First-principles data

## HF2⁻-mediated Si–O bond scission in the SiO2 model cluster Si(OSiH3)F2-OSiH3 in water, without additional explicit water molecules, etchant 1 mol L⁻¹, associative route
r²SCAN-D4/SMD//B3LYP-D4 results
remark: this method missed its lab check; the change with temperature is unreliable; with so few waters the barrier may be far off
log10 of the Eyring rate per bond in s⁻¹ (80 °C, 1 mol/L of etchant): 3.5

## aqueous cleavage of the Si-Si bond of SiH2(NH2)-SiH3 (a cluster model of silicon-rich nitride) by water, model with 3 extra explicit waters, reacting associatively in pure water
ωB97M-V/C-PCM//B3LYP-D4 results
remark: this method missed its lab check; the change with temperature is unreliable
log10 of the Eyring rate per bond in s⁻¹ (80 °C, in pure water): 0.2
log10 of the Eyring rate per bond in s⁻¹ (160 °C, in pure water): 1.0

## the aqueous oxidation of the Ga-As bond of Ga(OH)2(H2O)-AsH2 (a cluster model of GaAs) by Cl2, 3 further explicit waters, etchant at 1 mol/L, multistep oxidation
r²SCAN-D4/SMD//B3LYP-D4 results
remark: this method missed its lab check; the change with temperature is unreliable; rough, as its top isn't a saddle; the metal has fewer neighbors than in many solids, so may react far more easily than its film; the metal may hold too few waters; ωB97M-V's barriers on metals are below measured ones
log10 of the Eyring rate per bond in s⁻¹ (80 °C, 1 mol/L of etchant): 9.1

## aqueous acid attack by H3O⁺ on cluster-modeled TiO2 (Ti(OH)3-OTi(OH)3) with hydrolytic Ti-O bond rupture, hydrolysis in 1 M etchant with 6 extra explicit solvent waters
r²SCAN-D4/SMD//B3LYP-D4 results
remark: this method missed its lab check; the change with temperature is unreliable; the metal has fewer neighbors than in many solids, so may react far more easily than its film; the metal may hold too few waters; ωB97M-V's barriers on metals are below measured ones; forms with a further bridge, which can be much lower, were left out
log10 of the Eyring rate per bond in s⁻¹ (80 °C, 1 mol/L of etchant): 4.1
log10 of the Eyring rate per bond in s⁻¹ (160 °C, 1 mol/L of etchant): 5.7